Calculated properties

K3H2Br [P-3m1]
functional: PBEsol+D3(BJ)-ATM
E_f: -0.83 eV/atom

MgZn3Zr4Bi4 [I4mm]
functional: optB86b-vdW
remark: doubtful: it includes the strain energy of another functional's geometry
E_f: -0.32 eV/atom

MgCd3SeS3 [Amm2]
functional: MACE-MPA-0 (machine-learned potential)
E_f: -0.82 eV/atom

SrAg2Se2 [R-3m]
functional: N12
E_f: -0.68 eV/atom